{"compound": "*SiF2 → *SiF + *F over Mo(321)", "method": "optB88-vdW//rev-vdW-DF2", "remark": "not checked against measurements", "reaction energy (each species adsorbed separately) [eV]": -0.84}
{"compound": "wurtzite AlN with La on 8.33% of the cation sites", "system": "(0001) film at +1% biaxial strain, one quasi-random Al44La4N48 cell, single domain", "method": "r2SCAN+rVV10", "remark": "not checked against measurements", "elastic constant C11 [GPa]": 323, "elastic constant C12 [GPa]": 124, "elastic constant C13 [GPa]": 106, "elastic constant C33 [GPa]": 316, "elastic constant C44 [GPa]": 101}